Computed values

rev-vdW-DF2//r2SCAN+rVV10 run on TiN(100) (clean surface), tricarbonyl(trimethylenemethane)ruthenium adsorbed on a full inhibitor layer of octylphosphonic acid (bound by OctPO3H2 → PC8H18O3* + ½ H2; 5.0 per nm²), less one molecule per cell,, 1.78 nm² cell (remark: not checked against measurements; its electronic state is in doubt) finished: non-dissociative adsorption energy (negative if bound) = -0.44 eV
optB88-vdW//r2SCAN+rVV10 run on OH-terminated amorphous HfO2 (6.7 OH nm⁻²), diethylzinc adsorbed on a full inhibitor layer of (dimethylamino)trimethylsilane (bound by SiMe3(NMe2) + H* → SiC3H9* + C2H7N; 2.5 per nm²), less one molecule per cell,, 1.19 nm² cell (remark: not checked against measurements; one patch of a glass that a learned potential made) finished: non-dissociative adsorption energy (negative if bound) = -0.98 eV
optB88-vdW//r2SCAN+rVV10 run on bare Ru(0001) slab, tricarbonyl(trimethylenemethane)ruthenium adsorbed on a full inhibitor layer of FC6H4NH2 (bound by FC6H4NH2 → C6H5NF* + ½ H2; 2.5 per nm²), 1.57 nm² cell (remark: not checked against measurements) finished: non-dissociative adsorption energy (negative if bound) = -0.79 eV
r2SCAN+rVV10 run on bare Cu(111) slab, H2 adsorbed on a full inhibitor layer of CF3COOH (bound by CF3COOH → C2O2F3* + ½ H2; 6.1 per nm²), 1.48 nm² cell (remark: this method missed its lab check on layers' densities and losses) finished: non-dissociative adsorption energy (negative if bound) = -0.04 eV
optB88-vdW//r2SCAN+rVV10 run on bare W(110) slab, HfCl4 adsorbed on a full inhibitor layer of FC6H4NH2 (bound by FC6H4NH2 → C6H5NF* + ½ H2; 2.7 per nm²), 1.48 nm² cell (remark: not checked against measurements) finished: non-dissociative adsorption energy (negative if bound) = -0.58 eV
ωB97M-V//r2SCAN+rVV10 run on OH-terminated amorphous SiO2 (4.1 OH nm⁻²), SiH2I2 adsorbed on a full inhibitor layer of (dimethylamino)trimethylsilane (bound by SiMe3(NMe2) + H* → SiC3H9* + C2H7N; 2.8 per nm²), 1.45 nm² cell (remark: not checked against measurements; one patch of a glass that a learned potential made; the slab has a lower form) finished: non-dissociative adsorption energy (negative if bound) = -0.50 eV